Compound  Space group  System  Method  Result
4H-carborundum  -  N–Mg defect pair (N(C)–Mg(Si)), 4H polytype, charge 0, spin 1/2, on the hexagonal site of C and the quasi-cubic site of Si, about C1 symmetry, nucleus: C with 4 Si at 1.88 to 1.90 Å, 2.88 Å from the atom with the most spin, the higher in isotropic coupling's size of 2 such  DFT-HSE06  ¹³C isotropic hyperfine parameter a_iso 13.3 MHz; dipolar part of the ¹³C hyperfine interaction, (A∥ − A_iso)/2 6.74 MHz; Voronoi atomic spin population ρ 0.060 electrons; integrated s spin density inside the atomic PAW sphere 0.003 electrons; integrated p spin density inside the atomic PAW sphere 0.036 electrons
C  Fd-3m  Zr on C's site, charge +1, spin 1/2, about Cs symmetry, nucleus: C with 4 C at 1.51 to 1.54 Å, 3.61 Å from the atom with the most spin, mean of 2 alike  PBEsol on HSE06 geometries  ¹³C isotropic hyperfine parameter a_iso 5.86 MHz; dipolar part of the ¹³C hyperfine interaction, (A∥ − A_iso)/2 1.26 MHz; Voronoi atomic spin population ρ 0.009 electrons